First-principles data

[MS-B86bl] BaPt2Ga2, (100) film, about 9 Å thick, with Sn for the outermost Ga: E_vac − EF = 3.25 eV
[TASK] LuIrAl (No. 189), (10-10) facet, 12.0 Å film: E_vac − EF = 2.69 eV
[r2SCAN] TaNb3C2 (No. 31), (100) facet, 7.7 Å film: E_vac − EF = 3.35 eV
[r2SCAN+SOC] RuIr3 (No. 123), (110) facet, 9.5 Å film: E_vac − EF = 5.39 eV
[HSE06] Au6In2Sn (C2/m), (100) surface, 6.5 Å film: E_vac − EF = 4.19 eV
[r2SCAN] Fe7Si (No. 139), (100) facet, 9.8 Å film: E_vac − EF = 4.84 eV
[PBEsol] Ti2InN MAX phase, (11-20) facet, 4.6 Å film: E_vac − EF = 3.81 eV
[vdW-DF3-opt2] HfV2P (No. 63), (100) facet, 8.3 Å film: E_vac − EF = 3.87 eV
[vdW-DF-cx] Nb5C2 (No. 15), (110) facet, 10.0 Å film: E_vac − EF = 3.55 eV
[rev-vdW-DF2] Hf2TaSi2, (100)-oriented film, about 14 Å thick (on the ordered crystal's own axes), with Nb for the outermost Hf: E_vac − EF = 4.54 eV
[rev-vdW-DF2] ZrAg2In (No. 225), (110) facet, 7.1 Å film: E_vac − EF = 4.59 eV
[PBEsol] Pd3Ag2Sn (No. 65), (010) facet, 6.1 Å film: E_vac − EF = 4.58 eV